HSE predicts that a Nb substitutional on Ti (NbTi) in a sheet of Ti$_3$SnS$_8$ (substituted fraction x = 1/9) has a net spin moment of the cell of 0.996 μB and a largest spin moment on one atom of 0.215 μB.
GGA-PBEsol gives a Si substitutional on C (SiC) (site 2 of 3) in monoclinic Zr$_8$C$_3$N$_5$ (Cm) (substituted fraction x = 1/9) a substitution energy of 3.27 eV.
GGA-PBEsol predicts that rhombohedral ordered MnS$_{0.5}$Se$_{0.5}$ (R$\bar{3}$m) has a lattice constant a of 3.653 Å and a lattice constant c of 17.72 Å.
HSEsol gives a neutral vacancy on the H sublattice (VH) in monoclinic H$_2$MnO$_2$ (C2/m) (30 atoms/cell) a computed gap between filled and empty levels of 1.928 eV, a net spin moment of the cell of 1 μB and a largest spin moment on one atom of 4.589 μB.
optB88-vdW gives hexagonal CoAg (P$\bar{6}$m2) (remark: doubtful: it includes the strain energy of another functional's geometry) an energy of formation of 0.54 eV/atom.
r²SCAN predicts that the (010) facet of monoclinic ordered AlP$_{0.25}$As$_{0.25}$Sb$_{0.5}$ (Cm) (4.1 Å thick) has an ionization energy of 5.74 eV.
GGA-PBE predicts that the (010) facet of orthorhombic NbWO$_4$ (Cmmm) (14.2 Å thick) has a computed band gap of 0.00 eV.
PBE+D3(BJ) gives a free-standing 2D crystal of tetragonal Si$_2$CO$_2$ (I$\bar{4}$m2) (1-layer slab) an electron affinity of 4.43 eV.